First-principles data

Pb4MgS5 [R3m] / r2SCAN+rVV10 / hole eff. mass (directional harmonic avg.): 0.935 m0
AuSrBaSb [F-43m] / DFT (LDA) / hole eff. mass (directional harmonic avg.): 0.231 m0
Sn2Ba3O7 [Cmmm] / r2SCAN+D3(BJ) / hole eff. mass (directional harmonic avg.): 1.294 m0
AlZnAsO [Pca21] / DFT-PBEsol / hole eff. mass (directional harmonic avg.): 0.642 m0 / VRH shear modulus G: 34.25 GPa / Hill Young's modulus E_H: 90.63 GPa / VRH Poisson's ratio: 0.323 / longitudinal wave speed c_L in a polycrystal: 5.292 km s⁻¹
Sn2HfGeO8 [Cmm2] / mBJ / hole eff. mass (directional harmonic avg.): 2.012 m0
ZrMn2O6 [P-31m] / DFT-r2SCAN (remark: not the ground state) / hole eff. mass (directional harmonic avg.): 1.612 m0 / maximum spin magnetic moment on a single atom: 2.609 μ_B
Cd2Rb2OSe2 [C2/m] / DFT-r2SCAN / hole eff. mass (directional harmonic avg.): 0.670 m0
AgScSrS3 [Cmcm] / DFT-PBEsol / hole eff. mass (directional harmonic avg.): 0.518 m0 / VRH shear modulus G: 29.79 GPa / Hill Young's modulus E_H: 77.14 GPa / VRH Poisson's ratio: 0.295 / longitudinal wave speed c_L in a polycrystal: 4.758 km s⁻¹
InAsO4 [I41/a] / DFT-PBEsol (remark: doubtful) / hole eff. mass (directional harmonic avg.): 2.833 m0
InYSe3 [R3c] / DFT (LDA) / hole eff. mass (directional harmonic avg.): 0.612 m0
La2KF7 [Cmmm] / MS-PBEl (remark: doubtful) / hole eff. mass (directional harmonic avg.): 3.939 m0
AlGa2PSb2 [Imm2] / TASK / hole eff. mass (directional harmonic avg.): 0.182 m0
ordered Cd0.25Mg0.75S0.5Te0.5 [Pm] / GLLB-SC (remark: doubtful) / hole eff. mass (directional harmonic avg.): 0.499 m0
BaSrGe [F-43m] / TASK (remark: doubtful) / hole eff. mass (directional harmonic avg.): 0.791 m0
CsBrF2 [R-3m] / OFR2 / hole eff. mass (directional harmonic avg.): 2.376 m0
In2ZnGeO6 [R-3] / DFT-r2SCAN (remark: doubtful: two programs disagree under PBEsol) / hole eff. mass (directional harmonic avg.): 2.900 m0